Calculated properties

When an O atom (bonded to 1 In, 1 Ga and 1 Zn; 3.16 Å from the defect) at interstitial H (charge -1; as H on metal; nearest metals Zn at 1.7 Å, In at 1.9 Å, Ga at 3.1 Å, Ga at 3.4 Å and Zn at 3.4 Å) in InGaZnO₄ (amorphous, low density, 5.53 g/cm³) is calculated with LAK on r²SCAN geometries (remark: such values missed their lab check; a learned potential made the glass; usually not the lowest form at this charge), the ¹⁷O quadrupole coupling constant (C_Q) is 4.69 MHz.